compound; space group; case; method; net atomic charge of Sb from Bader analysis, lowest-energy state [e]; μ(Sb) in the lowest-energy state [Bohr magnetons]; relaxation volume in the lowest-energy state [Å^3]; shortest Sb-Ni distance in the lowest-energy state [Å]; shortest Sb-Si distance in the lowest-energy state [Å]
NiSi; Pnma; Sb migration by the vacancy mechanism, on Si's site, paired with a vacancy of Si, axes b < a < c; r2SCAN; 0.37; 0; 4.5; 2.39; 2.71